Computed values

Q: What does r2SCAN + Boltzmann transport with a constant mean free path give for 1T-Nb2CS2 (r2SCAN structure) (remark: not checked against measurements; without dispersion, so weakly bound layers or chains may lie too far apart)?
A: The [ρ(B) − ρ(0)]/ρ(0) (orbital, B ⊥ J, mean of three axes, Bλ = 100 T nm) is 1.6 %, the [ρ(B) − ρ(0)]/ρ(0) (orbital, B ⊥ J, mean of three axes, Bλ = 1000 T nm) is 55 %, the longitudinal orbital magnetoresistance Δρ/ρ at Bℓ = 100 T nm, averaged over three axes is 1.1 % and the longitudinal orbital magnetoresistance Δρ/ρ at Bℓ = 1000 T nm, averaged over three axes is 18 %.

Task: estimate the LAK + Boltzmann transport with a constant mean free path result for orthorhombic Sr2Pd3P3 (Immm) (r2SCAN structure, axes a < b < c) (remark: not checked against measurements).
Answer: [ρ(B) − ρ(0)]/ρ(0) (orbital, B ⊥ J, mean of three axes, Bλ = 100 T nm) 4.3 %, [ρ(B) − ρ(0)]/ρ(0) (orbital, B ⊥ J, mean of three axes, Bλ = 1000 T nm) 99 %, longitudinal orbital magnetoresistance Δρ/ρ at Bℓ = 100 T nm, averaged over three axes 1.7 % and longitudinal orbital magnetoresistance Δρ/ρ at Bℓ = 1000 T nm, averaged over three axes 30 %

Task: estimate the r2SCAN with spin–orbit coupling + Boltzmann transport with a constant mean free path result for monoclinic LaNiGa (P2_1/c) (r2SCAN structure, axes a < b < c) (remark: not checked against measurements).
Answer: [ρ(B) − ρ(0)]/ρ(0) (orbital, B ⊥ J, mean of three axes, Bλ = 100 T nm) 3.1 %, [ρ(B) − ρ(0)]/ρ(0) (orbital, B ⊥ J, mean of three axes, Bλ = 1000 T nm) 87 %, longitudinal orbital magnetoresistance Δρ/ρ at Bℓ = 100 T nm, averaged over three axes 1.2 % and longitudinal orbital magnetoresistance Δρ/ρ at Bℓ = 1000 T nm, averaged over three axes 21 %

Task: estimate the r2SCAN with spin–orbit coupling + Boltzmann transport with a constant mean free path result for pyrite-type gold diantimonide (r2SCAN structure) (remark: not checked against measurements).
Answer: [ρ(B) − ρ(0)]/ρ(0) (orbital, B ⊥ J, mean of three axes, Bλ = 100 T nm) 3.8 %, [ρ(B) − ρ(0)]/ρ(0) (orbital, B ⊥ J, mean of three axes, Bλ = 1000 T nm) 48 %, longitudinal orbital magnetoresistance Δρ/ρ at Bℓ = 100 T nm, averaged over three axes 0.83 % and longitudinal orbital magnetoresistance Δρ/ρ at Bℓ = 1000 T nm, averaged over three axes 9.6 %

Q: What does r2SCAN with spin–orbit coupling + Boltzmann transport with a constant mean free path give for monoclinic TaNi3 (r2SCAN structure, axes a < b < c) (remark: not checked against measurements)?
A: The [ρ(B) − ρ(0)]/ρ(0) (orbital, B ⊥ J, mean of three axes, Bλ = 100 T nm) is 1.2 %, the [ρ(B) − ρ(0)]/ρ(0) (orbital, B ⊥ J, mean of three axes, Bλ = 1000 T nm) is 43 %, the longitudinal orbital magnetoresistance Δρ/ρ at Bℓ = 100 T nm, averaged over three axes is 0.47 % and the longitudinal orbital magnetoresistance Δρ/ρ at Bℓ = 1000 T nm, averaged over three axes is 14 %.

Task: estimate the HSE06 + Boltzmann transport with a constant mean free path result for hexagonal YMgTl (P-62m) (r2SCAN structure) (remark: not checked against measurements).
Answer: [ρ(B) − ρ(0)]/ρ(0) (orbital, B ⊥ J, mean of three axes, Bλ = 100 T nm) 2.0 %, [ρ(B) − ρ(0)]/ρ(0) (orbital, B ⊥ J, mean of three axes, Bλ = 1000 T nm) 110 %, longitudinal orbital magnetoresistance Δρ/ρ at Bℓ = 100 T nm, averaged over three axes 0.55 % and longitudinal orbital magnetoresistance Δρ/ρ at Bℓ = 1000 T nm, averaged over three axes 12 %

Task: estimate the PBEsol + Boltzmann transport with a constant mean free path result for hexagonal MgCo6Ge6 (P6/mmm) (r2SCAN structure) (remark: not checked against measurements).
Answer: [ρ(B) − ρ(0)]/ρ(0) (orbital, B ⊥ J, mean of three axes, Bλ = 100 T nm) 2.5 %, [ρ(B) − ρ(0)]/ρ(0) (orbital, B ⊥ J, mean of three axes, Bλ = 1000 T nm) 38 %, longitudinal orbital magnetoresistance Δρ/ρ at Bℓ = 100 T nm, averaged over three axes 1.6 % and longitudinal orbital magnetoresistance Δρ/ρ at Bℓ = 1000 T nm, averaged over three axes 20 %

Task: estimate the r2SCAN with spin–orbit coupling + Boltzmann transport with a constant mean free path result for cubic ZrRu3C (Pm-3m) (r2SCAN structure) (remark: not checked against measurements).
Answer: [ρ(B) − ρ(0)]/ρ(0) (orbital, B ⊥ J, mean of three axes, Bλ = 100 T nm) 0.37 %, [ρ(B) − ρ(0)]/ρ(0) (orbital, B ⊥ J, mean of three axes, Bλ = 1000 T nm) 24 %, longitudinal orbital magnetoresistance Δρ/ρ at Bℓ = 100 T nm, averaged over three axes 0.027 % and longitudinal orbital magnetoresistance Δρ/ρ at Bℓ = 1000 T nm, averaged over three axes 0.88 %

Q: What does LAK + Boltzmann transport with a constant mean free path give for hexagonal LaCuPb (P6_3/mmc) (r2SCAN structure) (remark: not checked against measurements)?
A: The [ρ(B) − ρ(0)]/ρ(0) (orbital, B ⊥ J, mean of three axes, Bλ = 100 T nm) is 3.5 %, the [ρ(B) − ρ(0)]/ρ(0) (orbital, B ⊥ J, mean of three axes, Bλ = 1000 T nm) is 100 %, the longitudinal orbital magnetoresistance Δρ/ρ at Bℓ = 100 T nm, averaged over three axes is 0.67 % and the longitudinal orbital magnetoresistance Δρ/ρ at Bℓ = 1000 T nm, averaged over three axes is 11 %.

Q: What does r2SCAN with spin–orbit coupling + Boltzmann transport with a constant mean free path give for cubic YHg (Pm-3m) (r2SCAN structure) (remark: not checked against measurements)?
A: The [ρ(B) − ρ(0)]/ρ(0) (orbital, B ⊥ J, mean of three axes, Bλ = 100 T nm) is 0.60 %, the [ρ(B) − ρ(0)]/ρ(0) (orbital, B ⊥ J, mean of three axes, Bλ = 1000 T nm) is 21 %, the longitudinal orbital magnetoresistance Δρ/ρ at Bℓ = 100 T nm, averaged over three axes is 0.14 % and the longitudinal orbital magnetoresistance Δρ/ρ at Bℓ = 1000 T nm, averaged over three axes is 4.3 %.

Task: estimate the HSE06 + Boltzmann transport with a constant mean free path result for Bi2Te3-type indium sesquitelluride (r2SCAN structure) (remark: not checked against measurements; without dispersion, so weakly bound layers or chains may lie too far apart).
Answer: [ρ(B) − ρ(0)]/ρ(0) (orbital, B ⊥ J, mean of three axes, Bλ = 100 T nm) 1.7 %, [ρ(B) − ρ(0)]/ρ(0) (orbital, B ⊥ J, mean of three axes, Bλ = 1000 T nm) 97 %, longitudinal orbital magnetoresistance Δρ/ρ at Bℓ = 100 T nm, averaged over three axes 0.54 % and longitudinal orbital magnetoresistance Δρ/ρ at Bℓ = 1000 T nm, averaged over three axes 16 %

Q: What does r2SCAN with spin–orbit coupling + Boltzmann transport with a constant mean free path give for body-centered cubic strontium (r2SCAN structure) (remark: not checked against measurements)?
A: The [ρ(B) − ρ(0)]/ρ(0) (orbital, B ⊥ J, mean of three axes, Bλ = 100 T nm) is 3.9 %, the [ρ(B) − ρ(0)]/ρ(0) (orbital, B ⊥ J, mean of three axes, Bλ = 1000 T nm) is 96 %, the longitudinal orbital magnetoresistance Δρ/ρ at Bℓ = 100 T nm, averaged over three axes is 3.0 % and the longitudinal orbital magnetoresistance Δρ/ρ at Bℓ = 1000 T nm, averaged over three axes is 72 %.

Task: estimate the r2SCAN with spin–orbit coupling + Boltzmann transport with a constant mean free path result for orthorhombic LaNiSn (Pnma) (r2SCAN structure, axes b < c < a) (remark: not checked against measurements).
Answer: [ρ(B) − ρ(0)]/ρ(0) (orbital, B ⊥ J, mean of three axes, Bλ = 100 T nm) 3.0 %, [ρ(B) − ρ(0)]/ρ(0) (orbital, B ⊥ J, mean of three axes, Bλ = 1000 T nm) 67 %, longitudinal orbital magnetoresistance Δρ/ρ at Bℓ = 100 T nm, averaged over three axes 1.2 % and longitudinal orbital magnetoresistance Δρ/ρ at Bℓ = 1000 T nm, averaged over three axes 21 %

Task: estimate the LAK + Boltzmann transport with a constant mean free path result for FeSi-type AuBe (r2SCAN structure) (remark: not checked against measurements).
Answer: [ρ(B) − ρ(0)]/ρ(0) (orbital, B ⊥ J, mean of three axes, Bλ = 100 T nm) 1.8 %, [ρ(B) − ρ(0)]/ρ(0) (orbital, B ⊥ J, mean of three axes, Bλ = 1000 T nm) 59 %, longitudinal orbital magnetoresistance Δρ/ρ at Bℓ = 100 T nm, averaged over three axes 0.86 % and longitudinal orbital magnetoresistance Δρ/ρ at Bℓ = 1000 T nm, averaged over three axes 24 %

Q: What does HSE06 + Boltzmann transport with a constant mean free path give for monoclinic Pt5Bi8I3 (C2/m) (r2SCAN structure, axes b < c < a) (remark: not checked against measurements; without dispersion, so weakly bound layers or chains may lie too far apart)?
A: The [ρ(B) − ρ(0)]/ρ(0) (orbital, B ⊥ J, mean of three axes, Bλ = 100 T nm) is 2.1 %, the [ρ(B) − ρ(0)]/ρ(0) (orbital, B ⊥ J, mean of three axes, Bλ = 1000 T nm) is 71 %, the longitudinal orbital magnetoresistance Δρ/ρ at Bℓ = 100 T nm, averaged over three axes is 1.3 % and the longitudinal orbital magnetoresistance Δρ/ρ at Bℓ = 1000 T nm, averaged over three axes is 29 %.

Q: What does LAK + Boltzmann transport with a constant mean free path give for hexagonal PbNb3S6 (P6_3/mcm) (r2SCAN structure) (remark: not checked against measurements)?
A: The [ρ(B) − ρ(0)]/ρ(0) (orbital, B ⊥ J, mean of three axes, Bλ = 100 T nm) is 0.84 %, the [ρ(B) − ρ(0)]/ρ(0) (orbital, B ⊥ J, mean of three axes, Bλ = 1000 T nm) is 29 %, the longitudinal orbital magnetoresistance Δρ/ρ at Bℓ = 100 T nm, averaged over three axes is 0.14 % and the longitudinal orbital magnetoresistance Δρ/ρ at Bℓ = 1000 T nm, averaged over three axes is 0.74 %.